Relaxed structures from a DFT study of Fe on Si's site at the C core of the basal 30° Shockley partial in SiC (P63mc)

They can include metastable forms and reference structures, such as a clean host or a free molecule. Learned potentials proposed many of the starting structures, and made any amorphous part.

The defect in the dipole's cell (C448FeSi447, charge +2, net moment 4 μB), relaxed in r2SCAN:
896
Lattice="19.1785 -20.1684 -0.681 18.2296 20.1684 0.7312 0 0 12.3107" pbc="T T T"
Si 20.819 -2.201 0.135
C 15.364 -0.337 0.071
Si 11.844 0.253 0.088
C 17.271 -17.957 0.187
Si 20.835 -17.332 0.192
C 20.888 -15.442 0.246
C 20.898 -5.352 0.243
Si 19.106 -4.73 0.231
C 19.053 -2.833 0.16
C 24.439 -2.796 0.189
Si 15.489 -2.228 0.195
Si 26.22 -2.156 0.212
C 15.554 -15.434 0.283
Si 19.114 -14.808 0.257
C 19.142 -12.913 0.289
C 24.502 -12.926 0.311
Si 15.587 -12.288 0.325
Si 20.926 -12.289 0.29
C 15.593 -10.404 0.326
C 20.933 -10.397 0.302
Si 17.371 -9.773 0.303
Si 22.714 -9.763 0.322
C 17.363 -7.88 0.286
C 22.706 -7.86 0.316
Si 15.585 -7.266 0.302
Si 20.919 -7.245 0.284
C 15.565 -5.379 0.276
Si 13.784 -4.772 0.325
Si 24.474 -4.7 0.279
C 13.744 -2.879 0.297
C 13.806 -12.903 0.365
C 10.257 -10.391 0.431
C 26.288 -10.403 0.381
Si 12.038 -9.777 0.379
Si 28.071 -9.77 0.446
C 12.034 -7.895 0.362
Si 10.252 -7.293 0.427
Si 26.285 -7.216 0.389
C 10.248 -5.421 0.437
C 26.281 -5.302 0.357
Si 10.243 -2.349 0.385
C 28.067 -7.857 0.472
Si 8.475 -4.794 0.508
Si 29.895 -4.705 0.536
C 31.672 -5.35 0.591
C 8.481 -2.915 0.553
C 29.936 -2.801 0.594
Si 8.653 0.245 0.631
C 3.221 -2.844 0.667
Si 4.998 -2.222 0.656
Si 31.754 -2.196 0.682
C 5.08 -0.327 0.749
C 31.871 -0.298 0.827
Si 3.326 0.313 0.775
Si 35.423 0.322 0.833
Si 30.148 0.359 0.891
C 3.427 2.203 0.87
Si 7.047 2.791 0.937
C 8.847 2.113 0.988
C 30.207 2.245 1.02
Si 33.745 2.847 0.956
C 7.09 4.685 0.992
Si 5.301 5.34 0.961
Si 7.111 7.861 1.037
Si 28.494 2.969 1.144
Si 10.697 5.299 1.117
Si 32.022 5.377 1.067
C 10.69 7.211 1.118
C 12.496 4.68 1.247
C 28.487 4.818 1.165
Si 26.708 5.423 1.244
C 26.709 7.297 1.234
Si 12.472 7.852 1.197
Si 28.488 7.906 1.175
C 12.465 9.752 1.209
Si 24.926 10.4 1.231
C 24.929 12.281 1.228
Si 12.473 12.921 1.243
C 24.994 2.258 1.323
Si 12.525 2.786 1.348
C 23.182 4.755 1.324
Si 16.078 5.35 1.32
Si 21.402 5.376 1.342
C 16.052 7.245 1.276
C 21.384 7.266 1.308
Si 17.828 7.878 1.3
Si 23.153 7.899 1.285
C 17.818 9.766 1.29
C 23.15 9.777 1.267
Si 14.249 10.389 1.257
Si 19.597 10.4 1.292
C 14.253 12.291 1.278
C 19.604 12.293 1.3
Si 17.828 12.915 1.307
Si 23.158 12.909 1.273
C 17.853 14.805 1.338
C 23.175 14.792 1.305
Si 16.082 15.437 1.335
Si 21.41 15.431 1.339
C 14.339 2.187 1.416
C 19.705 2.216 1.427
Si 17.917 2.838 1.423
Si 23.214 2.871 1.375
C 17.865 4.725 1.353
C 16.132 17.334 1.395
Si 17.924 17.964 1.415
C 23.351 -0.297 1.535
Si 19.802 0.321 1.532
Si 25.07 0.37 1.457
C 18.003 19.859 1.493
C 18.049 -0.323 1.566
Si 14.448 0.298 1.601
C 19.932 -17.959 1.717
Si 18.169 -17.328 1.735
C 16.393 -2.846 1.734
C 21.732 -2.821 1.697
Si 18.149 -2.212 1.685
Si 23.502 -2.185 1.694
C 12.665 -0.357 1.709
C 18.216 -15.439 1.79
Si 16.449 -14.804 1.821
Si 21.792 -14.814 1.794
C 21.819 -12.915 1.826
Si 18.253 -12.289 1.833
Si 23.606 -12.293 1.848
C 18.261 -10.401 1.84
Si 20.039 -9.768 1.838
C 20.031 -7.871 1.825
Si 18.249 -7.254 1.818
C 18.226 -5.364 1.782
C 23.582 -5.334 1.819
Si 16.443 -4.742 1.797
Si 21.782 -4.719 1.776
C 27.201 -2.73 1.823
Si 12.83 -2.243 1.826
C 16.472 -12.912 1.854
Si 12.925 -12.275 1.915
C 12.928 -10.398 1.91
C 23.61 -10.396 1.867
Si 14.704 -9.773 1.869
Si 25.393 -9.761 1.911
C 14.696 -7.883 1.85
C 25.388 -7.848 1.918
Si 12.915 -7.273 1.891
Si 23.597 -7.232 1.86
C 12.896 -5.387 1.879
Si 27.189 -4.667 1.904
Si 9.364 -9.776 1.98
C 9.362 -7.901 1.971
Si 7.588 -7.279 2.03
Si 28.966 -7.228 2.029
C 28.975 -5.319 2.045
Si 11.116 -4.772 1.961
C 11.073 -2.848 1.979
C 7.597 -5.404 2.056
Si 5.836 -4.752 2.112
Si 7.658 -2.264 2.133
Si 29.038 -2.177 2.128
Si 32.582 -4.724 2.154
C 5.874 -2.857 2.171
C 32.63 -2.824 2.22
Si 2.349 -2.209 2.217
C 7.815 -0.37 2.215
Si 34.433 -2.202 2.261
C 2.423 -0.313 2.293
Si 0.668 0.319 2.313
Si 6.018 0.289 2.285
C 29.227 -0.287 2.408
C 34.518 -0.306 2.359
Si 32.763 0.332 2.391
C 6.124 2.176 2.443
Si 4.341 2.822 2.427
Si 27.61 0.549 2.492
C 32.846 2.22 2.49
C 4.394 4.714 2.484
Si 9.779 2.732 2.616
Si 31.101 2.868 2.562
C 9.791 4.647 2.619
C 31.126 4.751 2.612
Si 7.999 5.312 2.555
C 8.008 7.223 2.58
Si 9.792 7.851 2.647
C 27.607 2.359 2.701
Si 29.372 5.42 2.694
C 29.376 7.294 2.704
C 9.787 9.755 2.674
Si 11.57 10.392 2.739
Si 25.835 2.929 2.834
C 25.826 4.793 2.802
Si 13.398 5.333 2.787
Si 24.05 5.402 2.847
C 13.376 7.232 2.751
C 18.721 7.256 2.846
C 24.043 7.283 2.822
Si 15.155 7.868 2.803
Si 20.493 7.887 2.845
Si 25.816 7.906 2.78
C 15.144 9.76 2.802
C 20.486 9.772 2.829
C 25.815 9.777 2.762
Si 16.926 10.396 2.826
Si 22.262 10.404 2.811
C 11.57 12.3 2.767
C 16.932 12.292 2.84
C 22.268 12.291 2.814
Si 15.153 12.915 2.827
Si 20.495 12.916 2.84
C 11.605 2.135 2.886
C 22.355 2.231 2.933
Si 15.243 2.828 2.942
C 15.192 4.714 2.859
C 20.527 4.737 2.892
Si 18.746 5.363 2.885
C 15.178 14.808 2.858
C 20.517 14.802 2.871
Si 18.75 15.436 2.887
C 18.796 17.33 2.944
C 26.046 -0.255 3.019
C 17.039 2.207 2.971
Si 20.574 2.85 2.952
C 15.406 -0.334 3.125
C 20.698 -0.312 3.091
Si 17.151 0.312 3.085
Si 22.442 0.337 3.052
C 19.049 -2.833 3.239
Si 20.814 -2.2 3.214
C 17.27 -17.957 3.264
Si 20.836 -17.332 3.268
C 20.888 -15.442 3.323
Si 19.114 -14.808 3.334
C 20.896 -5.353 3.322
Si 19.105 -4.73 3.31
C 13.746 -2.869 3.346
C 24.446 -2.789 3.267
Si 15.494 -2.223 3.262
Si 26.232 -2.139 3.294
Si 11.789 0.258 3.297
C 15.553 -15.434 3.359
C 13.807 -12.903 3.442
C 19.141 -12.913 3.367
C 24.499 -12.922 3.389
Si 15.587 -12.287 3.401
Si 20.926 -12.289 3.367
C 15.593 -10.403 3.401
C 20.932 -10.397 3.379
Si 17.371 -9.772 3.38
Si 22.714 -9.764 3.4
C 12.034 -7.893 3.441
C 17.363 -7.879 3.362
C 22.706 -7.862 3.394
Si 15.585 -7.263 3.379
Si 20.918 -7.245 3.362
C 15.565 -5.376 3.351
C 26.281 -5.302 3.435
Si 13.786 -4.761 3.394
Si 24.477 -4.696 3.357
C 10.257 -10.39 3.509
C 26.288 -10.403 3.458
Si 12.038 -9.775 3.456
Si 28.071 -9.769 3.523
C 28.067 -7.856 3.55
Si 10.253 -7.29 3.495
Si 26.285 -7.216 3.467
C 10.248 -5.419 3.506
Si 8.476 -4.794 3.595
Si 29.893 -4.702 3.619
Si 10.229 -2.32 3.615
C 31.671 -5.348 3.669
C 8.475 -2.918 3.659
C 3.22 -2.844 3.74
C 29.929 -2.796 3.68
Si 4.997 -2.222 3.726
Si 31.746 -2.19 3.764
C 5.081 -0.326 3.798
Si 3.328 0.313 3.836
C 31.844 -0.292 3.914
Si 8.591 0.263 3.85
Si 35.424 0.322 3.909
C 3.427 2.203 3.946
Si 30.098 0.365 3.997
Si 7.032 2.806 4.019
Si 33.743 2.848 4.034
Si 5.298 5.346 4.039
C 8.811 2.14 4.081
C 30.201 2.245 4.101
C 7.081 4.697 4.071
Si 32.022 5.377 4.145
Si 7.11 7.862 4.114
C 10.219 -0.505 4.163
Si 28.477 2.936 4.235
C 28.483 4.802 4.243
Si 10.7 5.303 4.187
C 10.691 7.214 4.194
C 12.505 4.693 4.316
Si 26.709 5.42 4.323
C 26.709 7.296 4.312
Si 12.474 7.856 4.274
Si 28.487 7.908 4.253
C 12.465 9.755 4.287
C 23.15 9.778 4.345
Si 14.25 10.391 4.334
Si 24.926 10.4 4.309
C 24.929 12.282 4.306
Si 12.472 12.922 4.321
Si 23.158 12.909 4.35
C 24.993 2.262 4.397
Si 12.542 2.806 4.405
C 17.866 4.727 4.431
C 23.181 4.755 4.401
Si 16.08 5.354 4.396
Si 21.402 5.376 4.419
C 16.053 7.248 4.354
C 21.383 7.266 4.386
Si 17.829 7.879 4.378
Si 23.153 7.9 4.363
C 17.819 9.767 4.367
Si 19.597 10.401 4.37
C 14.253 12.292 4.356
C 19.604 12.294 4.378
Si 17.828 12.916 4.385
C 17.853 14.806 4.416
C 23.174 14.792 4.379
Si 16.082 15.438 4.413
Si 21.41 15.431 4.415
Si 25.094 0.373 4.523
C 14.36 2.196 4.485
C 19.706 2.216 4.506
Si 17.919 2.839 4.5
Si 23.217 2.87 4.452
C 16.133 17.334 4.472
Si 17.924 17.964 4.493
C 23.356 -0.29 4.595
Si 19.8 0.322 4.614
C 18.004 19.859 4.571
C 12.852 -0.363 4.743
C 18.046 -0.319 4.651
Si 14.542 0.303 4.654
C 19.934 -17.96 4.794
Si 18.169 -17.329 4.812
C 16.384 -2.84 4.815
C 21.732 -2.82 4.772
Si 18.145 -2.209 4.765
Si 23.501 -2.178 4.767
C 18.216 -15.439 4.868
Si 16.448 -14.804 4.899
Si 21.788 -14.81 4.873
C 16.471 -12.911 4.932
C 21.817 -12.913 4.904
Si 18.253 -12.289 4.911
Si 23.605 -12.293 4.926
C 18.26 -10.401 4.918
C 23.61 -10.396 4.945
Si 14.708 -9.777 4.946
Si 20.039 -9.768 4.916
C 14.706 -7.892 4.928
C 20.03 -7.871 4.903
Si 18.247 -7.253 4.896
Si 23.597 -7.233 4.937
C 18.222 -5.363 4.861
C 23.582 -5.335 4.895
Si 16.438 -4.737 4.875
Si 21.783 -4.718 4.853
C 27.195 -2.734 4.901
Si 12.874 -2.256 4.89
Si 12.926 -12.273 4.992
C 12.929 -10.396 4.987
Si 25.393 -9.761 4.989
C 9.365 -7.89 5.049
C 25.388 -7.848 4.996
Si 12.932 -7.286 4.968
C 12.929 -5.414 4.955
Si 11.155 -4.837 5.029
Si 27.188 -4.665 4.982
C 11.17 -3.005 5.038
Si 9.366 -9.771 5.058
Si 7.588 -7.278 5.108
Si 28.966 -7.228 5.107
C 7.591 -5.404 5.135
C 28.973 -5.32 5.124
Si 5.828 -4.756 5.189
Si 32.583 -4.724 5.231
C 5.845 -2.869 5.249
Si 7.601 -2.251 5.209
Si 29.02 -2.152 5.216
C 32.634 -2.826 5.294
Si 2.356 -2.208 5.295
Si 34.434 -2.202 5.336
C 7.617 -0.357 5.306
C 2.44 -0.313 5.372
C 34.522 -0.306 5.431
Si 0.676 0.318 5.391
Si 5.929 0.305 5.372
C 29.154 -0.26 5.498
Si 32.771 0.333 5.461
C 6.099 2.19 5.521
Si 4.33 2.834 5.506
C 32.847 2.221 5.566
Si 31.1 2.868 5.637
C 4.388 4.722 5.562
Si 8 5.315 5.629
Si 9.796 2.75 5.671
C 9.796 4.657 5.693
C 31.126 4.753 5.688
C 8.008 7.224 5.658
Si 9.792 7.851 5.723
C 27.588 2.372 5.778
Si 29.373 5.423 5.764
C 13.376 7.234 5.829
C 29.377 7.296 5.779
C 9.788 9.756 5.752
C 25.816 9.78 5.84
Si 11.57 10.393 5.817
C 11.57 12.3 5.845
C 10.25 -0.507 5.904
C 11.639 2.166 5.931
Si 25.834 2.934 5.906
C 15.194 4.719 5.937
C 25.821 4.799 5.88
Si 13.4 5.337 5.862
Si 24.049 5.404 5.925
C 18.722 7.257 5.924
C 24.042 7.286 5.9
Si 15.156 7.87 5.882
Si 20.494 7.887 5.923
Si 25.817 7.907 5.857
C 15.145 9.761 5.879
C 20.487 9.772 5.907
Si 16.927 10.396 5.904
Si 22.262 10.405 5.889
C 16.932 12.292 5.918
C 22.269 12.293 5.893
Si 15.154 12.915 5.905
Si 20.496 12.916 5.918
C 15.178 14.808 5.935
C 20.519 14.804 5.95
C 22.36 2.23 6.012
Si 15.246 2.834 6.015
Si 20.578 2.85 6.031
C 20.529 4.737 5.97
Si 18.747 5.364 5.963
Si 18.751 15.437 5.965
C 18.799 17.332 6.022
C 25.947 -0.285 6.06
Si 22.453 0.337 6.123
Si 27.587 0.555 6.137
C 17.041 2.21 6.052
C 15.408 -0.324 6.23
C 20.707 -0.311 6.169
Si 11.87 0.288 6.179
Si 17.157 0.317 6.181
C 17.27 -17.957 6.341
Si 20.835 -17.332 6.348
C 19.052 -2.833 6.316
C 24.431 -2.8 6.344
Si 20.817 -2.2 6.291
C 15.552 -15.434 6.437
C 20.888 -15.442 6.401
Si 19.114 -14.808 6.412
C 19.141 -12.913 6.445
Si 20.926 -12.289 6.445
C 17.362 -7.877 6.441
Si 20.918 -7.245 6.44
C 15.561 -5.37 6.432
C 20.897 -5.353 6.399
Si 19.106 -4.729 6.387
Si 24.472 -4.699 6.435
C 13.741 -2.845 6.447
Si 15.497 -2.213 6.353
Si 26.206 -2.143 6.358
C 13.806 -12.903 6.52
C 24.502 -12.925 6.466
Si 15.586 -12.287 6.48
C 15.593 -10.403 6.482
C 20.932 -10.397 6.457
C 26.288 -10.403 6.537
Si 12.037 -9.774 6.534
Si 17.37 -9.771 6.458
Si 22.714 -9.763 6.477
C 12.033 -7.891 6.517
C 22.706 -7.861 6.472
Si 15.583 -7.26 6.457
Si 26.285 -7.215 6.545
C 26.28 -5.3 6.513
Si 13.782 -4.751 6.478
Si 10.251 -2.309 6.503
C 10.258 -10.39 6.586
Si 28.071 -9.769 6.601
C 28.067 -7.856 6.628
Si 10.254 -7.285 6.581
C 10.251 -5.408 6.589
C 31.673 -5.35 6.746
Si 8.48 -4.783 6.66
Si 29.896 -4.701 6.693
C 8.492 -2.902 6.702
C 29.938 -2.8 6.749
Si 8.671 0.252 6.749
C 3.223 -2.843 6.824
Si 5.001 -2.221 6.812
Si 31.754 -2.193 6.837
C 5.082 -0.326 6.911
Si 3.328 0.313 6.935
C 31.878 -0.297 6.981
Si 35.421 0.322 6.986
C 3.427 2.203 7.027
Si 30.146 0.347 7.053
C 8.842 2.119 7.129
Si 7.042 2.793 7.084
Si 33.742 2.847 7.111
C 7.089 4.687 7.145
Si 5.3 5.341 7.115
C 30.202 2.244 7.174
Si 32.02 5.377 7.222
Si 7.111 7.861 7.191
Si 28.483 2.975 7.296
C 28.49 4.827 7.319
Si 10.699 5.303 7.263
C 10.69 7.213 7.272
Si 28.488 7.906 7.33
C 12.502 4.697 7.394
Si 26.71 5.424 7.398
C 16.053 7.248 7.433
C 26.708 7.299 7.389
Si 12.474 7.855 7.353
Si 23.153 7.899 7.441
C 12.465 9.753 7.366
C 17.819 9.766 7.445
C 23.15 9.778 7.423
Si 14.25 10.39 7.412
Si 19.597 10.401 7.447
Si 24.926 10.401 7.387
C 14.253 12.291 7.433
C 24.929 12.282 7.385
Si 12.473 12.922 7.398
Si 23.158 12.91 7.429
C 24.999 2.253 7.477
Si 12.541 2.811 7.459
Si 23.222 2.868 7.531
C 17.866 4.728 7.51
C 23.182 4.754 7.48
Si 16.08 5.354 7.475
Si 21.404 5.375 7.498
C 21.384 7.266 7.464
Si 17.829 7.879 7.456
C 19.604 12.294 7.456
Si 17.828 12.916 7.462
C 17.853 14.806 7.493
C 23.176 14.794 7.462
Si 16.082 15.438 7.49
Si 21.411 15.432 7.495
C 16.132 17.335 7.55
Si 25.072 0.356 7.604
C 14.351 2.206 7.561
C 19.708 2.216 7.585
Si 17.92 2.841 7.579
Si 17.923 17.964 7.57
C 18.002 19.859 7.647
C 18.06 -0.32 7.731
C 23.345 -0.297 7.69
Si 14.478 0.324 7.735
Si 19.81 0.322 7.694
Si 18.153 -2.21 7.844
Si 23.5 -2.184 7.848
C 12.698 -0.31 7.8
C 19.932 -17.959 7.872
Si 18.168 -17.328 7.89
C 18.216 -15.439 7.945
Si 21.792 -14.814 7.95
C 18.226 -5.363 7.938
Si 21.782 -4.719 7.932
C 16.394 -2.844 7.892
C 21.73 -2.822 7.853
Si 16.448 -14.804 7.976
C 16.471 -12.912 8.009
C 21.819 -12.916 7.981
Si 18.253 -12.289 7.989
Si 23.606 -12.293 8.003
C 18.26 -10.401 7.995
C 23.61 -10.396 8.022
Si 14.703 -9.771 8.024
Si 20.039 -9.768 7.993
C 14.694 -7.879 8.005
C 20.031 -7.871 7.98
Si 12.914 -7.267 8.044
Si 18.248 -7.253 7.973
Si 23.597 -7.232 8.016
C 12.894 -5.375 8.031
C 23.582 -5.335 7.975
Si 16.443 -4.739 7.952
C 27.206 -2.721 7.973
Si 12.828 -2.218 7.987
Si 12.925 -12.274 8.07
C 12.928 -10.397 8.064
Si 9.364 -9.775 8.134
Si 25.393 -9.761 8.066
C 9.363 -7.898 8.123
C 25.388 -7.848 8.073
Si 11.115 -4.758 8.111
Si 27.191 -4.659 8.057
C 11.068 -2.81 8.127
Si 7.59 -7.275 8.184
Si 28.966 -7.227 8.184
C 7.601 -5.396 8.21
C 28.976 -5.318 8.201
Si 5.84 -4.748 8.266
Si 32.583 -4.724 8.309
C 5.885 -2.852 8.326
Si 7.674 -2.256 8.282
Si 29.052 -2.164 8.289
C 32.632 -2.825 8.374
Si 2.349 -2.208 8.372
Si 34.434 -2.202 8.416
C 7.859 -0.363 8.37
C 2.422 -0.313 8.449
Si 6.033 0.29 8.44
C 34.522 -0.306 8.514
Si 0.667 0.319 8.469
Si 32.769 0.33 8.546
Si 27.638 0.551 8.508
C 29.275 -0.293 8.596
C 6.129 2.176 8.597
C 32.847 2.219 8.644
Si 4.342 2.821 8.582
C 4.396 4.713 8.639
Si 9.754 2.727 8.738
Si 31.1 2.866 8.713
Si 7.995 5.311 8.707
C 8.009 7.22 8.735
C 9.796 4.643 8.769
C 31.126 4.751 8.767
Si 29.373 5.421 8.848
Si 9.793 7.85 8.802
C 9.788 9.754 8.83
C 27.622 2.369 8.862
Si 13.397 5.329 8.942
C 13.375 7.228 8.909
C 29.377 7.295 8.861
Si 25.817 7.906 8.935
C 25.816 9.778 8.918
Si 11.57 10.391 8.895
C 11.57 12.3 8.922
C 11.617 2.155 8.984
Si 25.853 2.924 8.982
C 15.192 4.715 9.016
C 20.528 4.736 9.049
C 25.828 4.792 8.956
Si 18.746 5.363 9.042
Si 24.053 5.4 9.001
C 18.722 7.256 9.002
C 24.044 7.283 8.978
Si 15.155 7.867 8.96
Si 20.494 7.887 9
C 15.144 9.758 8.957
C 20.486 9.771 8.985
Si 16.926 10.395 8.982
Si 22.262 10.404 8.967
C 16.932 12.291 8.996
C 22.268 12.292 8.97
Si 15.153 12.915 8.982
Si 20.495 12.916 8.996
C 15.178 14.808 9.013
C 20.517 14.803 9.027
Si 18.75 15.436 9.042
C 17.036 2.206 9.127
C 22.359 2.23 9.091
Si 15.243 2.832 9.095
Si 20.577 2.85 9.109
C 18.796 17.331 9.099
C 26.062 -0.247 9.164
Si 17.15 0.312 9.243
Si 22.452 0.338 9.21
C 15.395 -0.333 9.277
C 20.705 -0.311 9.255
C 17.271 -17.957 9.42
Si 20.836 -17.332 9.423
C 19.052 -2.833 9.397
C 24.45 -2.788 9.419
Si 15.493 -2.225 9.417
Si 20.817 -2.2 9.372
Si 26.236 -2.125 9.439
Fe 11.729 0.24 9.445
C 15.554 -15.434 9.515
C 20.889 -15.442 9.479
Si 19.115 -14.809 9.489
C 19.142 -12.913 9.522
C 24.5 -12.923 9.544
Si 20.926 -12.289 9.522
C 20.932 -10.398 9.534
Si 17.37 -9.772 9.535
C 17.363 -7.879 9.517
Si 15.584 -7.263 9.534
Si 20.918 -7.245 9.518
C 15.564 -5.376 9.506
C 20.897 -5.353 9.478
Si 13.785 -4.764 9.547
Si 19.106 -4.73 9.466
Si 24.479 -4.693 9.511
C 13.741 -2.867 9.502
C 13.807 -12.903 9.597
Si 15.587 -12.287 9.556
C 15.593 -10.403 9.556
C 26.288 -10.404 9.614
Si 12.038 -9.776 9.61
Si 22.714 -9.764 9.555
C 12.034 -7.893 9.594
C 22.706 -7.862 9.55
Si 10.253 -7.29 9.647
Si 26.285 -7.215 9.621
C 26.283 -5.3 9.588
C 10.257 -10.39 9.664
Si 28.071 -9.77 9.679
C 28.067 -7.856 9.705
C 10.25 -5.415 9.657
C 31.673 -5.351 9.824
Si 8.479 -4.792 9.75
Si 29.895 -4.706 9.773
C 8.484 -2.906 9.817
C 29.937 -2.806 9.837
Si 10.246 -2.333 9.786
C 3.224 -2.843 9.894
Si 5.002 -2.221 9.88
Si 31.753 -2.191 9.92
C 5.09 -0.325 9.951
Si 3.33 0.313 9.99
Si 8.608 0.287 10.012
C 31.867 -0.295 10.077
Si 35.425 0.321 10.066
Si 30.124 0.356 10.133
C 3.43 2.202 10.101
C 8.822 2.148 10.231
Si 7.031 2.809 10.174
Si 33.744 2.848 10.188
C 7.084 4.696 10.226
Si 5.298 5.345 10.194
C 30.211 2.241 10.258
Si 10.697 5.293 10.344
Si 32.022 5.377 10.299
C 10.691 7.206 10.349
Si 7.111 7.86 10.27
Si 28.49 2.936 10.374
C 28.487 4.802 10.402
Si 12.472 7.851 10.431
Si 28.487 7.907 10.408
C 12.465 9.751 10.443
C 10.239 -0.526 10.507
C 12.495 4.666 10.465
Si 26.712 5.418 10.475
C 16.052 7.244 10.511
C 21.385 7.266 10.542
C 26.71 7.294 10.467
Si 17.829 7.878 10.534
Si 23.154 7.899 10.518
C 17.818 9.765 10.523
C 23.15 9.777 10.501
Si 14.249 10.389 10.49
Si 19.597 10.4 10.525
Si 24.926 10.401 10.463
C 14.253 12.29 10.511
C 19.604 12.293 10.534
C 24.93 12.283 10.46
Si 12.473 12.921 10.476
Si 17.828 12.915 10.54
Si 23.159 12.91 10.504
C 23.176 14.795 10.533
C 14.354 2.183 10.639
C 25.003 2.265 10.552
Si 12.546 2.766 10.577
Si 23.222 2.871 10.606
C 17.864 4.725 10.588
C 23.183 4.755 10.556
Si 16.077 5.35 10.555
Si 21.404 5.376 10.575
C 17.853 14.805 10.571
Si 16.082 15.437 10.568
Si 21.41 15.432 10.569
C 16.133 17.334 10.628
Si 17.924 17.964 10.648
Si 25.119 0.382 10.662
C 19.703 2.215 10.662
Si 17.915 2.837 10.658
C 18.004 19.859 10.727
C 18.038 -0.321 10.808
C 23.379 -0.289 10.76
Si 14.509 0.298 10.785
Si 19.797 0.321 10.772
C 19.935 -17.96 10.95
C 21.738 -2.819 10.928
Si 18.144 -2.211 10.921
Si 23.51 -2.179 10.921
C 12.803 -0.424 10.949
Si 18.17 -17.329 10.968
C 18.217 -15.44 11.023
Si 21.789 -14.81 11.028
C 18.223 -5.364 11.016
C 23.584 -5.334 11.05
Si 16.438 -4.741 11.03
Si 21.785 -4.718 11.008
C 16.382 -2.843 10.969
Si 16.449 -14.804 11.054
C 16.471 -12.912 11.087
C 21.818 -12.914 11.059
Si 12.926 -12.274 11.147
Si 18.253 -12.289 11.066
Si 23.606 -12.293 11.082
C 12.929 -10.397 11.142
C 18.26 -10.401 11.073
C 23.61 -10.396 11.1
Si 14.709 -9.779 11.101
Si 20.039 -9.768 11.071
Si 25.393 -9.761 11.143
C 14.707 -7.895 11.083
C 20.03 -7.871 11.058
C 25.389 -7.848 11.15
Si 12.932 -7.293 11.122
Si 18.247 -7.254 11.051
Si 23.598 -7.232 11.091
C 12.929 -5.422 11.109
Si 27.189 -4.666 11.135
C 27.198 -2.732 11.056
Si 12.867 -2.313 11.062
Si 9.366 -9.771 11.212
C 9.366 -7.891 11.202
Si 11.151 -4.857 11.19
C 11.163 -3.027 11.211
Si 7.588 -7.279 11.262
Si 28.966 -7.229 11.262
C 7.591 -5.404 11.288
C 28.974 -5.323 11.279
Si 5.828 -4.756 11.344
Si 32.584 -4.726 11.386
C 5.847 -2.867 11.404
Si 7.604 -2.254 11.369
Si 2.356 -2.208 11.449
Si 29.025 -2.166 11.362
C 32.636 -2.828 11.452
Si 34.436 -2.202 11.493
C 7.632 -0.355 11.462
C 2.441 -0.313 11.524
Si 0.676 0.318 11.546
Si 5.933 0.306 11.524
C 29.17 -0.268 11.64
C 34.527 -0.307 11.591
Si 32.778 0.332 11.617
C 6.105 2.189 11.677
C 32.851 2.22 11.723
Si 4.332 2.833 11.662
C 4.39 4.721 11.717
Si 9.798 2.745 11.843
Si 31.107 2.869 11.788
C 31.128 4.753 11.845
Si 8.001 5.312 11.788
C 8.008 7.221 11.814
C 27.596 2.36 11.938
C 9.797 4.651 11.853
Si 29.375 5.422 11.919
C 29.377 7.295 11.936
Si 9.793 7.848 11.88
C 9.788 9.753 11.907
C 25.825 4.796 12.036
Si 13.392 5.317 12.025
C 13.372 7.22 11.983
Si 15.153 7.864 12.037
Si 25.818 7.906 12.011
C 15.142 9.756 12.035
C 25.817 9.78 11.994
Si 11.57 10.391 11.973
Si 22.262 10.404 12.044
C 11.57 12.299 12
C 22.269 12.293 12.047
C 10.225 -0.544 12.14
C 11.634 2.138 12.104
Si 25.831 2.933 12.064
C 15.188 4.707 12.094
C 20.529 4.736 12.125
Si 18.746 5.363 12.119
Si 24.05 5.403 12.079
C 18.722 7.255 12.079
C 24.043 7.284 12.055
Si 20.494 7.887 12.078
C 20.487 9.772 12.062
Si 16.925 10.394 12.059
C 16.932 12.29 12.073
Si 15.153 12.914 12.06
Si 20.496 12.916 12.073
C 15.179 14.807 12.091
C 20.519 14.804 12.104
Si 18.751 15.437 12.12
Si 27.616 0.551 12.152
C 17.031 2.203 12.207
C 22.36 2.231 12.165
Si 15.235 2.82 12.182
Si 20.576 2.849 12.185
C 18.8 17.332 12.177
C 20.71 -0.311 12.323
C 25.991 -0.277 12.253
Si 17.133 0.311 12.33
Si 22.458 0.338 12.278
